Calculated properties

crystal  system  method  remark  result
freestanding (001)-oriented ZrO2 thin film 6 cation layers thick, cut from the ferroelectric orthorhombic Pca2_1 phase  polar axis c, 1×2 cell, with 2 × (OH⁻ added on the positive face and H⁺ added on the negative face), doped with 2 Lu for Zr and 1 O vacancy per 53 Å² cell, dopants in the outermost cation layer at the polarization's positive face  r2SCAN+rVV10  not checked against measurements  Lu doping energy relative to bixbyite Lu2O3 as reactant and monoclinic ZrO2 as product 0.001 eV per Lu
a free-standing (110) film of 6 cation layers cut from rutile (P42/mnm) TiO2  2×1 cell, bare, doped with 2 Lu for Ti and 1 O vacancy per 38 Å² cell, dopants in the outermost cation layer  LDA on r2SCAN+rVV10 geometries  not checked against measurements  solution energy (taking up bixbyite Lu2O3 and giving off rutile TiO2) 0.551 eV per Lu; doping-induced change in the vacuum level difference (dopant-side surface minus opposite surface) -0.52 eV
a free-standing (001) film of 6 cation layers cut from monoclinic (P21/c) HfO2  2×1 cell, bare, doped with 2 Lu for Hf and 1 O vacancy per 53 Å² cell, dopants in the second cation layer  r2SCAN+rVV10  not checked against measurements; includes a move of the O vacancy to the surface  Lu doping energy relative to bixbyite Lu2O3 as reactant and monoclinic HfO2 as product 0.324 eV per Lu; doping-induced change in the vacuum level difference (dopant-side surface minus opposite surface) -1.07 eV